DFT results

Within PBE+D3(BJ), a neutral S vacancy (site 1 of 4) in ZrSn3S8 (C2/m) (24-atom cell) is found to have an average outward displacement of the defect's nearest neighbors of 0.021 angstrom and a maximum atomic displacement in the host lattice of 0.629 angstrom.